Computed values

r2SCANh run on Cd4MgZnS6 (cadmium magnesium zinc sulfide) (P1) (remark: doubtful: it includes the strain energy of another functional's geometry) finished: energy relative to the composition-weighted average of Cd2MgS3 and Cd2ZnS3 in their Cc forms = 1.557 meV/atom